{"compound": "pseudomorphic Zn/Au(110)", "method": "r2SCAN+rVV10", "remark": "this method missed its lab check on wetting; two layers have merged into one denser, buckled layer", "energy cost per atom of growing monolayer 3 from strain-free bulk metal [eV]": -0.21, "energy to add 2 monolayers together from the unstrained bulk metal, per cell with one atom in each [eV]": -0.39}
{"compound": "amorphous In-Ga-Zn-O (In:Ga:Zn = 1:3:6)", "system": "O atom (neighbours Zn at 1.90 Å (which has 4 O), Zn at 1.92 Å (4 O), Zn at 2.14 Å (4 O), In at 2.15 Å (5 O)), defect-free, melt-quenched sample 4, broadened by 1 eV, energy scale aligned to the experimental peak of ZnO", "method": "r2SCAN with half a core hole", "remark": "such values missed their lab check; a learned potential made the glass", "O K-edge onset energy (σ = 0.25 Mb) [eV]": 532.24, "spectral centroid Ec of the oxygen K-edge absorption in the range 528 to 548 eV [eV]": 538.69, "O K-edge XAS peak position (1st of 3 peaks) [eV]": 534.4, "position of the 2nd of 3 oxygen K-edge absorption peaks [eV]": 537.0, "O K-edge XAS peak energy E_peak (3rd of 3) [eV]": 545.4}
{"compound": "clean (110) surface of NiAl", "system": "surface Al atom (bonded to 6 Ni and 2 Al, and to O of the adsorbate; 0.2 Å above the adsorbate-free surface's top heavy atom) beside intact adsorbed MeOH, 1.08 nm⁻² coverage", "method": "PBEsol ΔSCF on r2SCAN+rVV10 geometries", "remark": "its lab check passed, but had no case like this", "Al 2p3/2 CLS relative to the substrate component [eV]": 0.40}
{"compound": "amorphous In-Ga-Zn-O (In:Ga:Zn = 10:1:1)", "system": "In atom (with a share of the trapped electrons; neighbours O at 2.15, 2.17, 2.24 and 2.28 Å; nearest metal In at 3.05 Å; 2.03 Å from the defect) at an O vacancy (charge 0; the missing O was bonded to 4 In; nearest metals In at 2.0 Å, In at 2.0 Å, In at 2.5 Å, In at 3.0 Å and Zn at 3.4 Å)", "method": "LAK on r2SCAN geometries", "remark": "such values missed their lab check, which had only other elements; a learned potential made the glass; it may ionize in a larger cell", "¹¹⁵In quadrupole coupling C_Q (eQV_zz/h) [MHz]": -165, "EFG asymmetry parameter η": 0.47}
{"compound": "clean W(100) surface", "system": "one impact of a neutral 15 eV He atom, incident at 90° to the surface plane, undeflected path 0.42 and 1.76 Å from W atoms at the top and 1.5 Å below it, respectively, target temperature 0 K, depth increasing inward from the highest host atom", "method": "r2SCAN molecular dynamics", "remark": "one trajectory, not a mean", "increase in potential energy at t = 72.6 fs [eV]": 0.71}
{"compound": "gaseous GeH2(NH3)", "system": "name: amminedihydridogermanium", "method": "B2GP-PLYP-D3(BJ)//ωB97X-D3(BJ)", "remark": "not checked against measurements", "vertical ionization energy [eV]": 7.87, "adiabatic IP [eV]": 7.26, "adiabatic electron affinity (AEA) with the anion as a loose complex of fragments [eV]": 0.32, "vertical detachment energy of the anion (weakly bound fragments) [eV]": 1.24}
{"compound": "dissociative ionization of gaseous B₂(OH)₄ into HOB(OH)B(O)OH + H⁺ + 2 e⁻ by electron impact", "system": "parent molecule: tetrahydroxydiboron", "method": "CCSD(T)//ωB97X-D3(BJ)", "remark": "not checked against measurements", "thermochemical threshold at 0 K [eV]": 18.22}
{"compound": "the reaction Ta((CH3)3CNH)(NH3)* → Ta((CH3)3CNH2)(NH2)* on N-terminated ε-TaN(10-11)", "method": "harmonic transition-state theory on rev-vdW-DF2", "remark": "this method missed its lab check on barriers", "lg(k_fwd/s⁻¹) at 200 °C": 2.7, "lg(k_fwd/s⁻¹) at 300 °C": 4.4, "lg(k_fwd/s⁻¹) at 400 °C": 5.6, "log₁₀ of the backward rate constant kb (s⁻¹) at 300 °C": 4.5}
{"compound": "amorphous In-Ga-Zn-O (In:Ga:Zn = 2:1:1)", "system": "O atom (bonded to 1 In, 1 Ga and 1 Zn; 3.68 Å from the defect) at an O vacancy holding two H (charge +2; as one H on metal and a hydroxyl; the missing O was bonded to 1 In, 1 Ga and 2 Zn; nearest metals In at 1.8 Å, Zn at 2.0 Å, Zn at 2.2 Å, Ga at 2.4 Å and Zn at 3.6 Å)", "method": "r2SCAN", "remark": "not checked against measurements; a learned potential made the glass; without the cell's charged background, about 0.2 eV higher per unit of positive charge; with the core hole its sign may differ", "O 1s XPS binding energy shift (initial-state approximation) referenced to the mean of all O sites in the defect-free film [eV]": -0.24, "ΔEB(O 1s, initial state) with respect to the same site in the defect-free cell [eV]": 0.06}
{"compound": "the gas-phase ion-pair formation e⁻ + HfH2F2 → HfH2F⁺ + F⁻ + e⁻", "method": "CCSD(T)//ωB97X-D3(BJ)", "remark": "not checked against measurements", "thermochemical threshold at 0 K [eV]": 11.37}
{"compound": "non-crystalline SiO₂ carrying 4.1 OH per nm² of surface", "system": "N atom (in C6H16NSi; bonded to 2 C and Si; accepting an H bond from O) of the adsorbed product of the step O-H* + SiMe3(NEt2) → O-SiMe2(NEt2)* + CH4, 0.69 nm⁻² coverage", "method": "r2SCAN ΔSCF on r2SCAN+rVV10 geometries", "remark": "its lab check passed, but had no case like this; one small patch, and a learned potential made the glass; the surface is metastable, as it has a lower form; the product may have lower forms", "N 1s binding energy (referenced to the vacuum level of the adsorbate-free surface, calibrated to one measured line) [eV]": 404.08}
{"compound": "the reaction NH* + O* → OH* + N* on Mo(321)", "method": "harmonic transition-state theory on RPBE//rev-vdW-DF2", "200 °C forward rate constant per site at unit coverages, log10(k/s⁻¹)": 4.1, "300 °C forward rate constant per site at unit coverages, log10(k/s⁻¹)": 5.6, "400 °C forward rate constant per site at unit coverages, log10(k/s⁻¹)": 6.7, "log10 of the reverse rate coefficient in s⁻¹ per surface site at 300 °C, for unit coverages of the reacting species": 8.6}